First-principles data

tetragonal Hg1 Pb2 Sn1 Te4 [P4mm] was studied in TPSS (remark: doubtful: it includes the strain energy of another functional's geometry), where its formation energy from the elements equals -0.26 eV/atom.

monoclinic Al1 As3 Ga3 N1 [Pm] (-0.5% isotropic strain within the (001) plane) was studied in PBEsol, where its lowest q = 0 optical phonon frequency ν_opt (minus sign if imaginary) equals 45.85 1/cm.